formula	symmetry	method	density [g/cm³]	formation energy ΔE_cp relative to the most competing phases [meV per atom]	D(E_F) [per eV per atom]
TiSrO2	P4/mmm	r2SCAN+U	4.51	110	0.23